Calculated properties

## Li-Zn compound Li2Zn (space group Cmcm, No. 63)
DFT-PBEsol results
remark: without LO-TO splitting
highest-frequency Γ mode without LO–TO splitting: 423 cm^-1

## ordered AgInTe0.5Se1.5 (space group C2, No. 5)
DFT-PBEsol results
remark: without LO-TO splitting
highest-frequency Γ mode without LO–TO splitting: 200 cm^-1

## ordered In0.5Al0.5P (space group P-4m2, No. 115), (001) in-plane biaxial strain of +2%
DFT-PBEsol results
remark: without LO-TO splitting
highest-frequency Γ mode without LO–TO splitting: 401 cm^-1

## Rb2Ga2SiGe (space group P-6m2), +3% biaxial strain in the (0001) plane
DFT (LDA) results
remark: without LO-TO splitting
highest-frequency Γ mode without LO–TO splitting: 312 cm^-1